Computed values

1. ZrSi$_5$N$_8$ (I$\bar{4}$), Bi atom occupying a Si lattice site (site 1 of 2), 1 of 10 replaced: DFT (PBE) substitution energy 5.30 eV
2. vacancy-ordered double perovskite Cs$_2$SnCl$_6$, Ba atom occupying a Cs lattice site, 1 of 8 replaced: DFT (PBE) substitution energy -1.11 eV
3. ordered Hf$_{0.75}$Zr$_{0.25}$O$_2$ (Pmm2), Cl atom occupying an O lattice site (site 6 of 6), 1 of 16 replaced: SevenNet-0 (machine-learned potential) substitution energy 4.05 eV
4. Sn$_6$C$_5$Ge (P3m1), Ga atom occupying a Sn lattice site (site 2 of 6), 1 of 18 replaced: DFT (r2SCAN) substitution energy -1.81 eV
5. ordered InSb$_{0.5}$As$_{0.5}$ (P$\bar{4}$m2), Al atom occupying an In lattice site, 1 of 16 replaced: r2SCAN+SOC (remark: doubtful: it includes the strain energy of another functional's geometry) substitution energy -0.16 eV
6. ordered Ge$_{0.25}$Si$_{0.75}$ (R3), Ga atom occupying a Ge lattice site (site 2 of 3), 1 of 6 replaced: SCAN (remark: doubtful: it includes the strain energy of another functional's geometry) substitution energy 0.57 eV
7. B20 NiSi (P2$_1$3), As atom occupying a Si lattice site, 1 of 16 replaced: PET-MAD-S 1.6 (machine-learned potential) substitution energy 1.32 eV
8. TlInP$_2$S$_7$ (C2), As atom occupying a P lattice site, 1 of 6 replaced: DFT (LDA) (remark: doubtful: it includes the strain energy of another functional's geometry) substitution energy 1.18 eV
9. TaSiC$_2$ (P3m1), N atom occupying a C lattice site (site 3 of 6), 1 of 18 replaced: PET-OMAD-S (machine-learned potential) substitution energy -2.05 eV
10. BiSbTe3, Sn substituting for Bi in a sheet, 1 in 4: DFT (PBE) substitution energy 0.32 eV
11. ordered Ga$_{0.5}$Al$_{0.5}$Sb (Pm), In atom occupying a Ga lattice site (site 2 of 3), 1 of 6 replaced: SevenNet-0 (machine-learned potential) substitution energy 0.11 eV
12. Cd$_3$HgZn$_2$S$_6$ (Cm), In atom occupying a Cd lattice site (site 2 of 3), 1 of 9 replaced: SevenNet-0 (machine-learned potential) substitution energy -0.17 eV
13. CaPbMo2O8 (I-4), Ta substituting for Mo (site 1 of 2), 1 in 4: PET-MAD-S 1.6 (machine-learned potential) substitution energy -0.87 eV
14. M'-YTaO$_4$, F atom occupying an O lattice site (4-fold site), 1 of 16 replaced: DFT (r2SCAN) (remark: doubtful: it includes the strain energy of another functional's geometry) substitution energy 1.51 eV
15. LaN3O6 (R3m), Hf substituting for La, 1 in 5: DFT (LDA) (remark: doubtful: it includes the strain energy of another functional's geometry) substitution energy 2.04 eV
16. ordered Cd$_{0.5}$Zn$_{0.5}$Te (P3m1), Al atom occupying a Cd lattice site, 1 of 9 replaced: DFT (PBEsol) (remark: doubtful) substitution energy 0.71 eV